Simulation summary

the gas-phase reaction Al(iPr-amd)(CH3)2 → Al(iPr-amd)(CH3) + CH3 (iPr-amd: N,N'-diisopropylacetamidinate) was studied in rev-vdW-DF2//PBE0-D3(BJ) (remark: not checked against measurements), where its reaction enthalpy at 298 K equals 339.3 kJ mol⁻¹.